Simulation summary

HSE06 on r²SCAN+rVV10 geometries run on polar orthorhombic (Pca21) Hf0.5Zr0.5O2 with Ti on 6.25% of the cation sites, coherent with the (001) plane of the polar phase at +3% biaxial strain, in its own most stable orientation, one SQS supercell (Hf15Zr15Ti2O64) (remark: not checked against measurements) finished: energy of the highest filled state with respect to the polar Pca2_1 film's, with the anions as the alignment reference = -0.01 eV, ΔEC relative to the polar Pca21 film (aligned at the anions) = 0.04 eV
r²SCAN run on α-quartz GeO2 (P3121), interstitial As finished: dNN(As–O) at q = +5 = 1.73 Å, dNN(As–O) at q = +3 = 1.75 Å, dNN(As–O) at q = +1 = 1.79 Å, dNN(As–O) at q = -1 = 1.78 Å
RPBE on r²SCAN geometries run on an extra Al atom in amorphous TaN, relaxed from the largest voids, mean over sites (remark: the same calculation in r2SCAN missed its lab check; a learned potential made the glass; some hops end in hardly any well; some hops don't start from their lowest state; single hops understate the barrier to diffusion) finished: energy barrier of the most facile single hop = 1.16 eV, E_sol at the TS of the minimum-barrier hop (vs. bulk Al) = 1.88 eV
CCSD(T)//ωB97X-D3(BJ) run on the gas-phase dissociative electron attachment e⁻ + AcOH → CH3CO + OH⁻, parent molecule: acetic acid (remark: not checked against measurements) finished: thermochemical threshold at 0 K = 2.85 eV
r²SCAN run on amorphous InGaZnO4, In atom (with a share of the trapped electrons; neighbours O at 2.11, 2.26, 2.26 and 2.30 Å; nearest metal Zn at 2.55 Å; 1.87 Å from the defect) at an O vacancy holding one H (charge -1; as H on metal; the missing O was bonded to 3 In and 1 Zn; nearest metals Zn at 1.6 Å, In at 1.9 Å, In at 2.4 Å, In at 2.4 Å and Ga at 3.5 Å) (remark: not checked against measurements; a learned potential made the glass; metals trap two of the electrons, and in HSE06 such forms are almost never as stable as charge +1; without the cell's charged background, about 0.2 eV higher per unit of positive charge; with the core hole its sign may differ) finished: In 1s binding energy shift without final-state effects, relative to the In average in the defect-free film = -0.01 eV, In 1s binding energy shift in the initial-state approximation, relative to the same atom without the defect = -0.15 eV
HSE06 on r²SCAN+rVV10 geometries run on an α-In2Se3-type monolayer of Ga2S3, at +4% biaxial strain, uniform polarization reversal at fixed lattice (remark: not checked against measurements; not at this method's own saddle) finished: switching barrier = 10.24 meV per 5-atom cell
LC-ωPBE-D3(BJ)/SMD//B3LYP-D4 run on the aqueous cleavage of the Si-O bond of SiF3-OSiH3 (a cluster model of SiO2) by water (helped by ethylenediamine), 3 further explicit waters, etchant at 1 mol/L, associative path (remark: this method missed its lab check; no saddle was found, so a constrained structure stands in for it; in ωB97M-V/SMD it lies below a neighboring minimum, so is no barrier from that side) finished: G(TS1) − G(separated reactants) for Si–O bond formation with H transfer at 25 °C = 30.2 kJ mol⁻¹
ωB97M-V/SMD//B3LYP-D4 with 12 explicit outer waters plus a DLPNO-CCSD(T) correction found without them run on [Co(H2O)6]³⁺ + NO3⁻ ⇌ [Co(NO3)(H2O)5]²⁺ + H2O in water, ligand, in any protonation state: nitrate (remark: the same calculation in ωB97M-V/SMD missed its lab check; the method's mean absolute error on like measurements is 2.3 log units) finished: log10 K_assoc at T = 25 °C = 3.5
transition-state theory on HSE06-D3(BJ)//r²SCAN+rVV10 run on non-crystalline SiO2 with 4.1 surface OH groups per square nanometer, isopropoxodimethylaluminium adsorbed, A = 1.45 nm², P = 10 Pa (remark: not checked against measurements; one patch of a glass that a learned potential made; the reference surface relaxed to a lower form; the slab has a lower form) finished: log10 θeq of the intact molecule at 250 °C, neglecting reactions = -0.1
ωB97M-V//ωB97X-D3(BJ) run on vapor-phase conversion of Ir(CH2CHCH2)(CO)2 into IrH(CH2CHCH2)(SiHCl2)(CO)2 via SiH2Cl2 oxidative addition finished: Eckart tunnelling correction κ for the highest-energy TS at 100 °C = 1, Eckart tunnelling correction κ for the highest-energy TS at 200 °C = 1, Eckart tunnelling correction κ for the highest-energy TS at 300 °C = 1, Eckart tunnelling correction κ for the highest-energy TS at 400 °C = 1
HSE06 run on Σ5 (430)/(100)[001] asymmetric tilt grain boundary in rock-salt MgO (remark: from thin grains and few k-points, so it can be tenths of an eV off; the two grains' band edges are offset, which narrows the gap) finished: theoretical forbidden gap = 5.12 eV, E_HOMO − E_VBM,bulk = -0.01 eV, lowest empty level relative to the bulk CBM = -1.41 eV
r²SCAN+rVV10 run on Pca2_1 ZrO2 (010) slab in vacuum (5 cation layers), polar axis along c, clean surfaces (remark: not checked against measurements) finished: energy of the uncleaved crystal above the bulk monoclinic phase (space group P21/c) = 34.8 meV per cation
HSE06 on r²SCAN geometries run on amorphous In-Ga-Zn oxide (In:Ga:Zn = 1:3:2), O atom (bonded to 1 In and 2 Ga; 3.38 Å from the defect) at interstitial H (charge +1; as a hydroxyl; nearest metals Ga at 2.5 Å, Zn at 2.7 Å, In at 2.8 Å, Ga at 3.4 Å and Ga at 3.4 Å) (remark: such values missed their lab check; a learned potential made the glass) finished: C_Q (e²qQ/h) of ¹⁷O = 5.84 MHz
r²SCAN+rVV10 run on clean (0001) facet of Ru, reaction [C6H6N]* + Ru(cymene)(chd) → [C6H6N]Ru(cymene)* + chd (Ru(cymene)(chd) = (1,3-cyclohexadiene)(p-cymene)ruthenium) at a full inhibitor layer of aniline (bound by aniline → C6H6N* + ½ H2; 1.9 per nm²), less one molecule per cell,, 1.57 nm² periodic slab model (remark: not checked against measurements; from a constrained structure, not a true saddle) finished: energy of the transition state with respect to the separated reactants = -0.76 eV
ωB97M-V with measured sublimation enthalpies and rev-vdW-DF2's formation energy of the solid run on the reaction 3 MoBr4(g) + 7/2 SiH2I2(g) → Mo3Si(s) + 5/2 SiBr2(g) + 7 HBr(g) + 7 I(g) (remark: this method missed its lab check) finished: ΔH_298K for the reaction = 9.15 eV
r²SCAN+rVV10 run on clean (111) facet of Cu, TiBr4 adsorbed, 0.88 nm² periodic slab model finished: shortest titanium–copper distance, from the molecule to the surface = 2.32 Å, shortest bromine–copper distance, from the molecule to the surface = 2.55 Å, maximum Ti-Br bond elongation upon adsorption = 11 %, net charge of the adsorbed molecule by Bader charge analysis = -0.50 e
r²SCAN run on nitrogen substituting for oxygen in amorphous indium gallium zinc oxide (In:Ga:Zn = 2:1:3), site: O, original bond lengths: O–Zn 1.98 and 2.08 Å, O–In 2.17 and 2.22 Å (remark: a learned potential made the glass; not checked against measurements, and a related check on crystals missed; one site in one model) finished: ΔE for filling V_O with ½N2 (q = 0 → -1, EF = E_CBM, negative if favorable) = 0.33 eV, ΔE for filling V_O with ½N2 (q = +2 → -1, EF = E_CBM, negative if favorable) = 1.09 eV
RPBE on r²SCAN geometries run on tetragonal Al2Cu (I4/mcm, tetragonal), Li diffusion by exchange with a vacancy, substituting for Al, as a complex with a vacant Al site (remark: not checked against measurements) finished: Eb(solute–vacancy), with Eb > 0 for attraction = 0.55 eV
HSE06 ΔSCF on r²SCAN+rVV10 geometries run on gaseous isobutane, C atom (bonded to 3 H and C; one of 3 alike), isolated molecule finished: C 1s BE (vs. E_vac, one-point calibration to experiment) = 290.40 eV, shift in C 1s core ionisation energy relative to carbon attached to 4 H in CH4 gas = -0.44 eV
r²SCAN+rVV10 run on polar orthorhombic ZrO2 (space group 29) with cation-site Yb at 6.25% and compensating O vacancies on 1.56% of the O sublattice, zero stress, one Zr30Yb2O63 special quasirandom structure (SQS) finished: ρ = 6.212 g/cm³, effective IR-active phonon frequency = 300 cm⁻¹
r²SCAN with HSE06 band edges run on anosovite-type N5Ta3, Ru at an interstitial site (Ru_i), chemical potentials referenced to the elemental phases (remark: a lower state may be missing; not checked against measurements) finished: E_form (EF at midgap) = 1.01 eV, q minimizing the formation energy E_f(q) at EF = Eg/2 above the VBM = 2 e
ωB97M-V//r²SCAN+rVV10 run on clean TiO2-terminated (001) surface of tetragonal SrTiO3, etch step CH3Cl(g) → CH3 (on 1 O) + Cl (on 1 Ti) (CH3Cl breaking its C-Cl bond), in-plane supercell area: 1.21 nm2 (remark: not checked against measurements) finished: intrinsic activation energy (relative to the adsorbed reactant) = 1.54 eV, ETS − E_separated reactants = 0.87 eV, Eb,rev = 2.39 eV
ωB97M-V//ωB97X-D3(BJ) run on gaseous RuS⁺, cation of: ruthenium monosulfide (remark: a ground state's spin is unsure) finished: multiplicity of the most stable spin state = 6
PBEsol + Boltzmann transport with a constant mean free path run on orthorhombic InPdSr (Pnma, orthorhombic), r2SCAN-relaxed structure, b < a < c (remark: the same calculation in r2SCAN missed its lab check; so anisotropic that a polycrystal's value can lie far from the mean) finished: ordinary low-field Hall coefficient RH for B ∥ a at 295 K (negative for electrons) = 2.72 ×10⁻¹⁰ m³/C, ordinary Hall coefficient for B ∥ b and ωcτ ≪ 1 at 295 K (RH < 0 for electrons) = -4.74 ×10⁻¹⁰ m³/C, low-field ordinary Hall coeff. (295 K, B ∥ c, n-type negative) = 2.52 ×10⁻¹⁰ m³/C, ordinary Hall coefficient R0 in the weak-field limit at 295 K, averaged over directions (negative for electron-like carriers) = 0.167 ×10⁻¹⁰ m³/C